First-principles data

Crystal; Space group; System; Functional; Remark; Result
cubic In2O3; -; fluorine in an interstitial position (F_i), charge state -1; DFT (r2SCAN); -; "fluorine–indium distance for the 3 closest indium neighbors 2.24 angstrom; spring constant along the F–In axis for each of the 3 nearest In atoms 3.0 eV/Å²; interatomic distance r(F–In) to the 4th closest In atom 2.42 angstrom; bond-stretching force constant k between F and its 4th closest In atom 0.1 eV/Å²; fluorine–oxygen distance for the 3 closest oxygen neighbors 2.45 angstrom; spring constant along the F–O axis for each of the 3 nearest O atoms 4.3 eV/Å²"
gaseous RuCpMe(CO)2; -; name: dicarbonyl(cyclopentadienyl)(methyl)ruthenium; ωB97M-V without VV10//ωB97X-D3(BJ); not checked against measurements; isotropic static electronic polarizability 19.0 Å³
a-InGaZnO4 (cooling rate 270 K/ps); -; "O atom (bonded to 1 In and 2 Ga; 2.74 Å from the defect) at interstitial H (charge -1; as H on metal; nearest metals Ga at 1.6 Å, Ga at 2.3 Å, In at 2.5 Å, Ga at 3.0 Å and Ga at 3.2 Å)"; LAK on r2SCAN geometries; "such values missed their lab check; a learned potential made the glass; usually not the lowest form at this charge"; C_Q(¹⁷O) 3.76 MHz
the gas-phase dissociative electron attachment e⁻ + AlH2Br → AlH2⁻ + Br; -; -; PBE0-D3(BJ)//ωB97X-D3(BJ); not checked against measurements; 0 K thermochemical threshold energy 3.34 eV
Cr(CO)6 adsorbed at the hydroxylated (001) surface of anatase TiO2, with a terminal OH density of 4.7 nm⁻²; -; coverage 0.78 × 10¹⁴ cm⁻², molecular state; ωB97M-V//r2SCAN+rVV10; "not checked against measurements; the real surface's reconstruction is left out"; electronic adsorption energy ΔE_ads, exothermic negative -0.58 eV
gas-phase reaction SiCl3(CH2CH2CH3) + Si(NH2)(OSiH3)3 → SiCl2(NH2)(CH2CH2CH3) + SiCl(OSiH3)3; -; "second reactant: a molecular model of an amino group on oxide; surface modeled: silicon oxynitride"; PBE0-D3(BJ)//ωB97X-D3(BJ); not checked against measurements; enthalpy of the singlet transition state for step 2 of 2 relative to the separated reactants at 298 K 37.7 kJ/mol
intermediate in the aqueous cleavage of the Si-N bond of Si(OH)-NH at a corner of the cage Si4(NH)6, whose other corners bear H (a cluster model of silicon nitride) by OH⁻; -; "3 further explicit waters, etchant at 1 mol/L, associative path; at this point: adduct"; ωB97M-V/SMD//B3LYP-D4; -; "bond order (Wiberg) of the Si–N linkage to the departing fragment 0.66; partial charge on the central Si from IAO population analysis 1.72 e; IAO atomic charge on the departing N atom -1.17 e"
corundum (Al2O3); -; ruthenium in an interstitial position (Ru_i), spin magnetic moments of 0 and 1 μB in charge states +2 and +1, respectively; DFT (r2SCAN); "from an extrapolated curve; such barriers missed their lab check, and real ones can be far lower"; classical barrier for electron capture at charge state +2 (configuration-coordinate diagram) 0.15 eV
MeNH2 adsorbed on TiN(111), with a full layer of NH in the places of the next N; -; coverage 1.08 × 10¹⁴ cm⁻², molecular state; r2SCAN+rVV10; an idealized termination; "net Bader charge of the adsorbate -0.02 e; work function shift upon adsorption 0.16 eV"
monoclinic HfO2; -; fluorine-magnesium pair (F_O–Mg_Hf), lowest-energy configuration for each charge state; DD-r2SCAN; not checked against measurements; "lowest of the three principal elastic dipole components, charge -1, Fermi level pinned to the VBM (positive = lattice dilation) -4.2 eV; median eigenvalue of Pij for q = -1 and EF = Ev (positive = lattice expansion) 0.7 eV; maximum eigenvalue of the elastic dipole tensor Pij for q = -1 and EF = E_VBM (positive = expansive) 4.0 eV"
CaGe; No. 63; at the r2SCAN equilibrium geometry, lattice constants ordered c < a < b; hybrid DFT (HSE06); -; "ρλ along the a axis at constant λ 32.3 ×10⁻¹⁶ Ω m²; ρλ along the b axis at constant λ 54.5 ×10⁻¹⁶ Ω m²; resistivity–mean free path product for transport along c, constant-λ approximation 21.4 ×10⁻¹⁶ Ω m²; ρ×λ figure of merit (constant mean free path, from the isotropic average of the conductivity tensor) 31.2 ×10⁻¹⁶ Ω m²"
Ru (0001), bare; -; "reaction RuCpEt(CO)2 → Ru(C5H5)Et(CO)* + CO* (RuCpEt(CO)2 = dicarbonyl(cyclopentadienyl)(ethyl)ruthenium) at a full inhibitor layer of (dimethylamino)trimethylsilane (bound by SiMe3(NMe2) → SiC5H14N* + ½ H2; 1.9 per nm²), in-plane cell area 1.57 nm², pressure of the gas 10 Pa"; transition-state theory on optB88-vdW//r2SCAN+rVV10; "not checked against measurements; from a constrained structure, not a true saddle; the inhibitors move aside, over an unknown barrier; the top may be a constrained point on the way into the layer; with estimated vibrations"; "log10 of the net turnover frequency in s⁻¹ at 150 °C, neglecting competing reactions 0.1; log10 of the net turnover frequency in s⁻¹ at 250 °C, neglecting competing reactions -0.3; log10 of the net turnover frequency in s⁻¹ at 350 °C, neglecting competing reactions -0.6"
CsCl-type RuAl; -; cobalt substituting for ruthenium (Co_Ru); DFT (PBEsol); not checked against measurements; elastic dipole P, with Pij = P δij (positive for expansion of the host) -4.4 eV
InF3(01-12); -; ligand transfer F* + SiHCl(CH3)2 → Cl* + SiHF(CH3)2, which hands Cl to a top In atom (originally bonded to 6 F), 1.17 nm² cell; transition-state theory on RPBE//r2SCAN+rVV10; r2SCAN+rVV10 missed its lab check on barriers; "log10 of the reaction rate per free site (s⁻¹) from the gas at 1 Torr and 150 °C -6.3; log10 of the reaction rate per free site (s⁻¹) from the gas at 1 Torr and 250 °C -4.8; log10 of the reaction rate per free site (s⁻¹) from the gas at 1 Torr and 350 °C -3.8"
a free-standing (110) film of 3 cation layers cut from non-polar orthorhombic (Pbcn) ZrO2; -; indexed on a 5.0 × 5.6 × 5.2 Å cell, bare; LDA on r2SCAN+rVV10 geometries; "not checked against measurements; the Pbcn crystal isn't quite a minimum; it may have no barrier to the lower form; only metastable"; "surface formation energy (mean of both faces) 1.5 J m-2; total energy relative to the bulk m-phase (P21/c) 796.8 meV per cation; absolute difference in E_vac between the top and bottom surfaces 0.01 eV"
the reaction SiFI2* → SiFI* + I* on Si-terminated NbSi2(10-12); -; -; rev-vdW-DF2; "the saddle has no imaginary mode on a rigid slab; the barrier may be too low, as DFT didn't follow the whole path"; "Si–I distance in the transition state, breaking bond 3.12 angstrom; q_Bader(ads) at the TS -0.76 e; ΔZPE‡ (forward) -0.01 eV"
B-Ta2O5; C2/c; Re on Ta's site; DFT (r2SCAN); -; "d_min(Re–O), q = 0 1.82 angstrom; displacement of Re from the lattice site in charge state 0 0.10 angstrom; d_min(Re–O), q = -1 1.92 angstrom; displacement of Re from the lattice site in charge state -1 0.12 angstrom; d_min(Re–O), q = -2 1.96 angstrom; displacement of Re from the lattice site in charge state -2 0.27 angstrom"
a-In-Ga-O (cation ratio In:Ga = 1:5); -; "Ga atom (with a share of the trapped electrons; neighbours O at 1.91, 1.94, 2.05 and 2.14 Å; nearest metal In at 2.64 Å; 1.76 Å from the defect) at an O vacancy (charge 0; the missing O was bonded to 1 In and 2 Ga; nearest metals In at 1.5 Å, Ga at 1.8 Å, Ga at 2.5 Å, Ga at 3.4 Å and Ga at 3.7 Å)"; HSE06 on r2SCAN geometries; "such values missed their lab check; a learned potential made the glass"; "nuclear quadrupole coupling constant C_Q of ⁷¹Ga 24.0 MHz; EFG asymmetry parameter η 0.44"
gaseous Si(CH2tBu)(OMe)3; -; name: trimethoxy(neopentyl)silane; ωB97X-D3(BJ); -; largest oxygen–silicon–oxygen bond angle 111 deg
adsorbate-free cubic-phase TaN(100) with structural distortion; -; "surface Ta atom (bonded to 5 N, and to Si of the adsorbate; 0.5 Å below the adsorbate-free surface's top heavy atom; one of 2 alike) beside reacted Si2H6 (split into 2 × SiH3 (on Ta)), 0.65 nm⁻² coverage"; RPBE ΔSCF on r2SCAN+rVV10 geometries; "its lab check passed, but had no case like this; the thin slab distorts; the surface is metastable, as it has a lower form; the slab is probably too thin, so it may be 0.4 eV off; its calibration, in a metal, may not carry over; other products may be lower"; tantalum 4f7/2 electron binding energy below the Fermi level after calibration against a single experimental peak 23.46 eV
reaction Co(EtCp)* + O* → Co(cyclo[C(CHCH3)CHCHCHCH])* + OH* on Co(0001); -; -; harmonic transition-state theory on rev-vdW-DF2; this method missed its lab check on barriers; "log10(kf/s⁻¹) at 200 °C, per site at unit coverages 3.0; log10(kf/s⁻¹) at 300 °C, per site at unit coverages 4.8; log10(kf/s⁻¹) at 400 °C, per site at unit coverages 6.0; log10 kb (s⁻¹ per site, unit coverages) at 300 °C 8.0"
K + Zn system (two neutral atoms in free space); -; ΔE = E_pair − ΣE_atom, lowest electronic state identified; scalar-relativistic LDA; not checked against measurements; "interaction energy ΔE_int at 0.2 Å 10617.4 eV; interaction energy ΔE_int at 0.25 Å 6510.7 eV; interaction energy ΔE_int at 0.3 Å 4185.8 eV; interaction energy ΔE_int at 0.35 Å 2829.5 eV; interaction energy ΔE_int at 0.4 Å 2004.7 eV; interaction energy ΔE_int at 0.45 Å 1470.3 eV"
the reaction Al(iPr-amd)Cl2* → Al(iPr-amd)Cl* + Cl* on Al-terminated θ-CuAl2(001); -; iPr-amd: N,N'-diisopropylacetamidinate; optB88-vdW//rev-vdW-DF2; the same calculation in rev-vdW-DF2 missed its lab check; "activation energy (Ea) relative to the adsorbed reactant state 0.27 eV; ETS − E(gas-phase reactant) -1.11 eV"
BHN(C(CH3)(NCH3))(CH3)* → BN(C(CH3)(NCH3))(CH3)* + H* on the Rh(111) surface; -; -; optB88-vdW//rev-vdW-DF2; not checked against measurements; reaction energy with each species adsorbed separately -0.49 eV